formula; space group; case; method; remark; result
rock-salt HfC; Fm-3m; r2SCAN structure; r2SCAN; -; "Sharvin conductance per unit area through the (001) plane 0.250 ×10¹⁵ S/m²; Sharvin conductance per unit area through the (110) plane 0.266 ×10¹⁵ S/m²; Sharvin conductance per unit area through the (111) plane 0.279 ×10¹⁵ S/m²"
the gas-phase dissociation SiFClBr2 → SiFClBr + Br; -; -; PBE0-D3(BJ)//ωB97X-D3(BJ); not checked against measurements; D_0 3.90 eV
3C-SiC; F-43m; O on C's site, in its lowest form at each charge; r2SCAN; not checked against measurements; one third of the trace of the isotropic elastic dipole tensor, Tr(P)/3, in the +1 charge state with the Fermi energy at the valence-band edge (positive if the defect expands the lattice) -1.2 eV
gas-phase reaction Al(CH3CH(CH2)CH3)I2 → Al(CH3)I2 + CH3CHCH2; -; -; PBE0-D3(BJ); not checked against measurements; "reaction enthalpy at 298 K 92.7 kJ/mol; reaction entropy change, ΔSr, at 298 K and 1 bar 184 J/(mol K)"
gas-phase reaction NbH3Cp2 → NbH2Cp2 + H; -; -; ωB97M(2)//PBE0-D3(BJ); not checked against measurements; reaction enthalpy at 298 K 259.3 kJ/mol
borophosphosilicate glass (BPSG) with 3 B and 2 P atoms per 14 Si atoms (Si28B6P4O75 cell); -; reaction P-O + H2 → P-H + H-O of one molecule with one P-O bond, at a representative 1.56 Å P–O bond, attacked P coordinated by 4 O, leaving O by 1 P and 1 Si, P–O–Si angle 143°; rev-vdW-DF2 on r2SCAN+rVV10 geometries; "not checked against measurements; the glass is a bond-switching model"; energy of the pre-reaction complex relative to the gas-phase molecule and the bare glass 0.35 eV
monoclinic (P21/c) HfO2 with uncompensated vacancies on 3.12% of the O sites; -; clamped to the polar phase's (001) plane at +2% biaxial strain, in its own lowest orientation, Hf32O62 cell; PBEsol; not checked against measurements; "average clamped static dielectric constant 18.5; low-frequency clamped dielectric constant normal to the film, long and twofold axes in-plane 21.3; ⟨ε∞⟩ 5.47; minimum principal value of the static relative permittivity tensor at fixed strain 15.5; median principal value of the static relative permittivity tensor, constant strain 18.8; largest principal static dielectric constant at fixed strain 21.4"
(441)/(225)[1-10] asymmetric tilt CSL boundary (Σ = 3) in B1-phase MgO; -; -; r2SCAN; not checked against measurements; "grain boundary energy 1.773 J m⁻²; grain boundary expansion (excess volume per unit area) 0.36 Å"